Simulation summary

At the HSE06 on r2SCAN geometries level, an O atom (bonded to 3 In and 1 Zn; 3.21 Å from the defect) at an O vacancy holding two H (charge +2; as one H on metal and a hydroxyl; the missing O was bonded to 2 In and 1 Ga; nearest metals Ga at 1.8 Å, In at 2.3 Å, In at 2.4 Å, Ga at 3.2 Å and In at 3.4 Å) in a-InGaZnO4 at a low density of 5.24 g/cm³ (remark: such values missed their lab check; a learned potential made the glass; the sign means little, as η is near 1) shows a quadrupole coupling C_Q of ¹⁷O of -2.58 MHz.

According to r²SCAN, an O atom (bonded to 2 In, 1 Ga and 1 Zn; 2.78 Å from the defect) at an O vacancy holding one H (charge +1; as H on metal; the missing O was bonded to 1 In, 1 Ga and 1 Zn; nearest metals Ga at 1.8 Å, In at 2.3 Å, Zn at 2.6 Å, Ga at 3.3 Å and Zn at 3.5 Å) in amorphous oxide with a metal composition of In:Ga:Zn = 2:1:1 (remark: such values missed their lab check; a learned potential made the glass; the sign means little, as η is near 1) has a quadrupole coupling C_Q of ¹⁷O of -2.22 MHz and a field-gradient asymmetry η of 0.98.